First-principles data

Q: What does PBE give for LaPd₂Al₂(100) (space group P4/nmm, No. 129) (d_slab = 6.6 Å)?
A: The work function φ is 3.69 eV.

Task: estimate the PBE+D3(BJ) result for a 2D sheet of TaWSe₄ (space group C2/m, No. 12) (number of layers: 2).
Answer: mean nearest-neighbour (NN) spacing 2.552 angstrom, distance between the outermost atomic planes 9.738 angstrom and mean interlayer d-spacing 6.330 angstrom

Q: What does r2SCAN give for the (10-10) surface of Co2NiSi6 (space group P-3m1) (9.9 Å film)?
A: The work function φ is 5.04 eV.

Q: What does PBEsol give for β-LiAl (space group Fd3̄m, No. 227)?
A: The a-axis lattice constant is 6.340 angstrom, the crystallographic density Dx is 1.768 g/cm^3, the mean nearest-neighbour (NN) spacing is 2.745 angstrom and the shortest interatomic distance is 2.745 angstrom.
Experimentally, LiAl (Fd-3m) has a = 6.38 Å (δ (B32)) and a density of 1.725 g/cm³ (δ, cubic).

Task: estimate the r2SCAN+D3(BJ) result for a 2D sheet of ordered Hf₀.₈Ti₀.₂Se₂ (space group C2/m, No. 12) (1-layer).
Answer: conduction band minimum below the vacuum level 5.33 eV

Task: estimate the r2SCAN result for the (001) surface of rutile-type ZrO2 (space group P42/mnm) (8.1 Å film).
Answer: ionization potential (IP) 5.38 eV

Task: estimate the PBEsol result for a neutral vacant Sn site (site 2 of 2) in HfSn₃O₈ (space group C222, No. 21) (36 atoms per supercell, pure elements as reference).
Answer: defect formation energy 12.33 eV

Task: estimate the PBE result for Ni₂AlAs(100) (space group Pmn2₁, No. 31) (d_slab = 10.6 Å).
Answer: work function φ 4.70 eV

Q: What does PBEsol give for MnFe₂Ni₃(001) (space group P2/m, No. 10) (d_slab = 6.1 Å)?
A: The mean nearest-neighbour (NN) spacing is 2.439 angstrom, the slab thickness between the outermost nuclei is 4.141 angstrom and the shortest interatomic distance is 2.416 angstrom.

Task: estimate the LDA result for YAlN₂(112̄0) (space group R3m, No. 160) (d_slab = 6.8 Å) (remark: doubtful: it includes the strain energy of another functional's geometry).
Answer: specific surface energy 1.11 J m⁻²

Q: What does Stillinger-Weber (force field) give for Hg5Se2Te3 (space group C2)?
A: The cell volume per atom is 31.4 Å^3/atom.

Task: estimate the PBEsol result for GaSb(100) (space group I4̄m2, No. 119) (d_slab = 16.3 Å).
Answer: mean nearest-neighbour (NN) spacing 2.798 angstrom, slab thickness between the outermost nuclei 14.06 angstrom and shortest interatomic distance 2.783 angstrom

Task: estimate the r2SCAN result for the (010) surface of ScIn2AlN4 (space group Cm) (5.1 Å film).
Answer: calculated lowest direct bandgap 1.234 eV

Task: estimate the PBE result for Mg₂ZnO₃(101̄0) (space group P3̄m1, No. 164) (d_slab = 10.4 Å).
Answer: ionization potential (IP) 4.04 eV

Task: estimate the PBEsol+D3 result for Cd3Br4Cl2 (space group P-1).
Answer: calculated lowest direct bandgap 2.997 eV

Task: estimate the PBE result for a neutral vacant C site in Hf₄Al₂CN (space group P3̄m1, No. 164) (32-atom supercell).
Answer: average outward relaxation of the first-neighbor shell around the defect 0.062 angstrom and largest atomic shift in the host crystal 0.062 angstrom